Simulation summary

Compound, Symmetry, Theory, Remark, B0 [GPa]
Ce4Mn4Si3Ge, I4mm, PET-OMat-S (machine-learned potential), -, 77
Ti4Co2AlGa5, I4mm, PET-OMat-S (machine-learned potential), -, 127
HfZrGe2O8, I-4, DFT (PBEsol), -, 230
Zr2CrFe3, R-3m, PET-OMat-S (machine-learned potential), not the ground state, 115
Hf2FeCu, Fm-3m, hybrid DFT (HSE06), -, 122
HfTaGa, Fmmm, MACE-MPA-0 (machine-learned potential), -, 154
BeOsSi, I4mm, DFT (PBEsol), -, 258
InGa2Al3As4BiSb, Cm, DFT (PBEsol), -, 58